Simulation summary

a-ZrO2–largely disordered Sr interface, with 2 interfacial O atoms per nm² | DFT (r2SCAN) (remark: a learned potential made the glass) | work function of the parted electrode 2.769 eV | unrelaxed work of separation 3.223 J/m²
a-Al2O3–crystalline RuW interface, with 2 interfacial O atoms per nm² | DFT (r2SCAN) (remark: a learned potential made the glass) | work function of the parted electrode 5.015 eV | unrelaxed work of separation 1.938 J/m²
a-Al2O3–crystalline AlRe interface | DFT (r2SCAN) (remark: a learned potential made the glass) | work function of the parted electrode 4.478 eV | unrelaxed work of separation 2.021 J/m²
a-ZrO2–largely disordered Zr3Ti interface, with 7 interfacial O atoms per nm² | DFT (r2SCAN) (remark: a learned potential made the glass) | work function of the parted electrode 3.479 eV